First-principles data

r²SCAN0 predicts that Mg2Cd2TeS3 in Cm, No. 8 has a volume of 26 Å³ per atom.

DFT-PBEsol predicts that Mg2Sc in Fd-3m has a volume of 23 Å³ per atom.